At the DFT (PBEsol) level, TaAu2 [P63/mmc] shows a ΔH_f of 0.08 eV/atom.